Calculated properties

optPBE-vdW run on alpha-TeVO4 [P2_1/c] finished: magnetic moment per atom = 0.17 Bohr magnetons per atom
PBEsol run on Y3GeTe2 [Immm], neutral Y vacancy (site 1 of 2), simulation box of 30 atoms finished: density of states within about 0.4 eV of the Fermi energy = 0.244 states/eV per atom
HSE06 run on MgZrPdAg [F-43m], (110) surface plane, 13.9 Å thick film finished: WF = 3.76 eV
OFR2 run on Ag5SnSe6 [C2/m], (010) surface plane, 17.3 Å thick film finished: WF = 4.93 eV
HSE06 run on Pb5SnSe3Te3 [Cm], neutral Se vacancy (site 1 of 3), 36-atom cell, from the pure elements (remark: doubtful: it includes the strain energy of another functional's geometry) finished: formation enthalpy = 2.45 eV
rVV10 run on TiSn3S4Se4 [Pm], neutral interstitial S, simulation box of 24 atoms finished: density of states within about 0.4 eV of the Fermi energy = 0.287 states/eV per atom
r²SCAN run on TaCo8 [I4/mmm], (110) surface plane, 10.6 Å thick film finished: E_surf = 2.38 J m-2
WC run on Ba3LaFe2O9 [P-3m1] finished: density of states within about 0.4 eV of the Fermi energy = 0.296 states/eV per atom, spin polarisation of the electronic states near the Fermi level = -60.00 %, maximum local spin moment = 2.045 Bohr magnetons
HSE03+SOC run on LaScAl4 [C2/m] finished: density of states within about 0.4 eV of the Fermi energy = 0.487 states/eV per atom
LDA run on Cd7S5Se2 [I-4m2], neutral Cd vacancy (site 1 of 4), 28-atom cell (remark: doubtful: the moment doesn't fit the electron count, so bands are partly filled on this k-mesh) finished: net spin magnetic moment per cell = 0.622 Bohr magnetons, maximum local spin moment = 0.251 Bohr magnetons
PET-OMAD-S (machine-learned potential) run on La2Rh2Bi [P4/mbm] finished: VRH shear modulus G = 23.07 GPa, Young's modulus E in the Hill approximation = 63.53 GPa, C11 = 107.8 GPa, C12 = 80.19 GPa, C13 = 72.44 GPa, C33 = 108.8 GPa
optB88-vdW run on Ir7Si [Fm-3m] finished: density of states within about 0.4 eV of the Fermi energy = 0.826 states/eV per atom
r²SCAN run on NbW2Mo8 [C2/m], (100) surface plane, 16.8 Å thick film finished: E_surf = 3.72 J m-2
mBEEF run on InNbO4 [P2/c], Cd substituting for Nb, 1 in 4 finished: net spin magnetic moment per cell = 3 Bohr magnetons, maximum local spin moment = 0.704 Bohr magnetons
PBEsol run on Nb4AuAlC2 [P-6m2], (11-20) surface plane, 6.2 Å thick film (remark: doubtful: the cells may differ in a second way, such as a distortion that only some of them made, so their differences needn't come from the stated change) finished: WF = 3.64 eV
HSE06 run on Ga8PAs6Sb [Pm], Se substituting for As (site 6 of 6), 1 in 12 (remark: doubtful: it includes the strain energy of another functional's geometry) finished: energy of substitution = 0.64 eV
MS-B86bl run on TiPtSi2 [Pmn2_1] (remark: doubtful: it includes the strain energy of another functional's geometry) finished: ΔHf = -0.58 eV per atom
r2SCAN+SOC run on ZrTa2Ir2Ga2 [R-3m] (remark: doubtful: it includes the strain energy of another functional's geometry) finished: ΔHf = -0.64 eV per atom
PBEsol run on CoNiCuAl3 [P4mm] finished: density of states within about 0.4 eV of the Fermi energy = 0.356 states/eV per atom, spin polarisation of the electronic states near the Fermi level = 6.92 %, maximum local spin moment = 0.409 Bohr magnetons
r2SCAN+rVV10 run on RhIrB2O6 [R-3], Pt substituting for Ir, 1 in 4 finished: energy of substitution = 1.54 eV
GAM run on Pd5Se4 [P2_1/c], Se-site I (site 1 of 2), 1 in every 16 substituted finished: density of states within about 0.4 eV of the Fermi energy = 0.491 states/eV per atom
r²SCAN run on PdAu3Cu3Sn5 [Cm], neutral Au antisite on the Sn site (site 2 of 5), simulation box of 36 atoms finished: average displacement of first-nearest-neighbor atoms away from the defect site = 0.019 Å, largest displacement of a host atom = 0.513 Å
BEEF-vdW run on Sc2Ir3Rh3B4 [P2/m], Ir-site Pt (site 1 of 2), 1 in every 6 substituted (remark: doubtful: it includes the strain energy of another functional's geometry) finished: energy of substitution = 0.18 eV
HSE06 run on ZrWMoN2 [Cc], (010) surface plane, 10.4 Å thick film finished: WF = 3.17 eV